[transition-state theory on HSE06-D3(BJ)//r2SCAN+rVV10] dehydrated amorphous SiO2 with 1.4 free OH groups per nm² and strained, exposed Si atoms, reaction PH2(tBu) → PH2* + tBu* (opening one of the surface's Si-O bonds; PH2(tBu) = (tert-butyl)phosphine), 10 Pa gas pressure, 1.45 nm² cell (remark: r2SCAN+rVV10 missed its lab check on sticking probabilities; one patch of a glass that a learned potential made; the slab has a lower form; with estimated vibrations): lg(k/s⁻¹) for the reaction starting from the adsorbed state, 250 °C = -4.8